CdHgZn2S4 (cadmium mercury zinc sulfide) (space group I-4, tetragonal), neutral mercury vacancy, pure-element reservoirs, 32-atom supercell by LDA (remark: doubtful: it includes the strain energy of another functional's geometry) -> defect formation energy 3.29 eV
In3Al4As4Sb3 (space group P1, triclinic), neutral arsenic vacancy (site 3 of 4), pure-element reservoirs, 42-atom supercell by vdW-DF3-opt1 (remark: doubtful: it includes the strain energy of another functional's geometry) -> defect formation energy 2.33 eV
CuGaSi2O6 (space group R3, rhombohedral), neutral oxygen vacancy (next to 1 Cu and 2 Si), pure-element reservoirs, 40-atom supercell by MS-PBEl (remark: doubtful: it includes the strain energy of another functional's geometry) -> defect formation energy 3.73 eV
MgCdZnSe3 (magnesium cadmium zinc selenide) (space group Cm, monoclinic), neutral magnesium vacancy, pure-element reservoirs, 36-atom supercell by WC (remark: doubtful: it includes the strain energy of another functional's geometry) -> defect formation energy 4.85 eV
Nb3TiC2Ge2 (space group P3m1, trigonal), neutral titanium interstitial, pure-element reservoirs, 32-atom supercell by MACE-MPA-0 (machine-learned potential) -> defect formation energy 1.59 eV
intermetallic AgInGa2 (space group P4/mmm, tetragonal), neutral silver-on-indium antisite, pure-element reservoirs, 32-atom supercell by HSE06 (remark: doubtful: it includes the strain energy of another functional's geometry) -> defect formation energy 0.02 eV
Sc2HfRu3 (space group P4/mmm), neutral Sc vacancy, 24-atom cell, from the pure elements by r2SCAN -> defect formation energy 5.40 eV
intermetallic LaFeAl11 (space group P-1, triclinic), neutral hydrogen at an interstitial site, pure-element reservoirs, 26-atom supercell by PBEsol -> defect formation energy 0.08 eV
Co4InSe8 (cobalt indium selenide) (space group F-43m, cubic), neutral selenium vacancy (4-fold site), pure-element reservoirs, 26-atom supercell by PET-OMat-S (machine-learned potential) -> defect formation energy 1.60 eV
Cd5ZnSe4Te2 (space group Cm), neutral Te vacancy (next to 2 Cd and 2 Zn), 36-atom cell, from the pure elements by HSE06 -> defect formation energy 2.78 eV
Pb7S5Se2 (space group I4/mmm), neutral Se vacancy, 28-atom cell, from the pure elements by PBEsol -> defect formation energy 1.95 eV
intermetallic W2MoCo3 (space group Pmm2, orthorhombic), neutral cobalt vacancy (next to 6 Co, 1 Mo and 5 W), pure-element reservoirs, 36-atom supercell by PET-OMat-S (machine-learned potential) -> defect formation energy 1.78 eV
intermetallic Ca3Ag8Ga (space group Cm, monoclinic), neutral silver vacancy (site 2 of 4), pure-element reservoirs, 36-atom supercell by r2SCAN -> defect formation energy 0.96 eV
intermetallic La3Pd (space group Cmcm, orthorhombic), neutral palladium-on-lanthanum antisite (15-fold site), 24-atom host supercell, Pd-rich regime by MACE-MPA-0 (machine-learned potential) -> defect formation energy -0.20 eV
intermetallic CaGa2Al (space group Pnma, orthorhombic), neutral gallium-on-aluminum antisite, pure-element reservoirs, 32-atom supercell by PBEsol -> defect formation energy -0.08 eV
Al4NAs3 (space group C2, monoclinic), neutral nitrogen-on-arsenic antisite (site 1 of 2), pure-element reservoirs, 48-atom supercell by PET-OMAD-S (machine-learned potential) -> defect formation energy -1.57 eV
TiSn4Se10 (titanium tin selenide) (space group P-3m1, trigonal), neutral selenium vacancy (site 5 of 5), pure-element reservoirs, 45-atom supercell by LDA (remark: doubtful: it includes the strain energy of another functional's geometry) -> defect formation energy 1.23 eV
intermetallic TiRhCoZn (space group F-43m, cubic), neutral rhodium-on-cobalt antisite, pure-element reservoirs, 32-atom supercell by r2SCAN -> defect formation energy -1.17 eV
CdZn5S5Te (space group P3m1, trigonal), neutral sulfur vacancy (site 5 of 5), pure-element reservoirs, 36-atom supercell by PET-OMat-S (machine-learned potential) -> defect formation energy 3.55 eV
In5GaAs2Sb4 (space group Pm, monoclinic), neutral indium vacancy (site 2 of 5), pure-element reservoirs, 24-atom supercell by r2SCAN (remark: doubtful: it includes the strain energy of another functional's geometry) -> defect formation energy 0.73 eV
Ga5Al2P5As2 (space group Cm, monoclinic), neutral phosphorus vacancy (site 4 of 5), pure-element reservoirs, 28-atom supercell by MACE-MPA-0+D3(BJ) (machine-learned potential) -> defect formation energy 3.07 eV
intermetallic Ti2Au (space group I4/mmm, tetragonal), neutral gold vacancy, 27-atom host supercell, Ti-rich regime by r2SCAN+SOC (remark: doubtful: it includes the strain energy of another functional's geometry) -> defect formation energy 0.89 eV
Ga2SSe2 (space group I41md, tetragonal), neutral sulfur interstitial, pure-element reservoirs, 50-atom supercell by r2SCAN+rVV10 -> defect formation energy 0.23 eV
Ba2CuSn3 (space group Fmmm), neutral Cu vacancy, 24-atom cell, from the pure elements by PBEsol -> defect formation energy 0.42 eV